r2SCAN run on LuScH4F2 (space group I4/mmm) finished: formation energy = -1.63 eV/atom
RPA@r²SCAN run on PtInPb (space group P4/nmm) finished: formation energy = -0.37 eV/atom
r2SCAN run on cubic ScPb2TaO6 (space group Fm-3m) finished: formation energy = -2.61 eV/atom
r²SCAN-L run on HgCd4Se5 (space group I-4) finished: formation energy = -0.60 eV/atom
r²SCAN+SOC run on Ta4Sb2AsP (space group P-3m1) finished: formation energy = -0.19 eV/atom
HSE06 run on Cs2NiBi2 (space group Cmcm) finished: formation energy = -0.35 eV/atom
MACE-MPA-0 (machine-learned potential) run on CoNi3PbGe (space group P3m1) finished: formation energy = 0.08 eV/atom
HSE06 run on C2H4N2NiS4 (space group P21/c) (remark: doubtful: it includes the strain energy of another functional's geometry) finished: formation energy = -0.19 eV/atom
PBEsol run on Mn3FeCo4 (space group I4/mmm) (remark: doubtful) finished: formation energy = -0.07 eV/atom
HSE06 run on MgCd2SeTe2 (space group Immm) (remark: doubtful: it includes the strain energy of another functional's geometry) finished: formation energy = -0.64 eV/atom
r2SCAN run on Y2TiIrSi2 (space group P-4m2) finished: formation energy = -0.96 eV/atom
r²SCAN+rVV10 run on MoGeO2 (space group P3m1) finished: formation energy = -1.32 eV/atom
HSE06 run on BeZnSn2As4 (space group I-42m) (remark: doubtful: it includes the strain energy of another functional's geometry) finished: formation energy = -0.27 eV/atom
HSE06+D3(BJ) run on 1T-tantalum(IV) sulfide finished: formation energy = -1.25 eV/atom [experiment: TaS2 (phase not stated): formation enthalpy -354 kJ/mol, or -1.223 eV/atom (298.15 K)]
LDA run on GeHgS2 (space group P3m1) (remark: doubtful: it includes the strain energy of another functional's geometry) finished: formation energy = -0.21 eV/atom
r2SCAN run on VAu (space group P4/mmm) (remark: not the ground state; doubtful) finished: formation energy = 0.06 eV/atom
MACE-MPA-0 (machine-learned potential) run on Ba2IrZnO6 (space group Fm-3m) finished: formation energy = -1.88 eV/atom
PET-MAD-S 1.6 (machine-learned potential) run on InGaPSb (space group P2221) finished: formation energy = -0.25 eV/atom
PBEsol run on CeLi2In (space group Fm-3m) finished: formation energy = -0.16 eV/atom
SevenNet-0 (machine-learned potential) run on LaPt2Al2 (space group P4/nmm) finished: formation energy = -1.14 eV/atom
vdW-DF3-opt2 run on Mo2S3Se (space group R3m) finished: formation energy = -0.96 eV/atom
LDA run on Pt3Au8 (space group C2/m) (remark: doubtful: it includes the strain energy of another functional's geometry) finished: formation energy = 0.06 eV/atom
SevenNet-l3i5 (machine-learned potential) run on Ca2Fe2Cu (space group Immm) (remark: not the ground state; doubtful: it relaxed to a cell whose proportions differ from the given one's by over 8%) finished: formation energy = 0.14 eV/atom
HSE06 run on MgVSbO6 (space group Cm) finished: formation energy = -2.06 eV/atom